formula; symmetry; theory; density of states within about 0.2 eV of the Fermi level [states/eV per atom]
Ta3Cr2Rh; P4/mmm; PBEsol; 0.685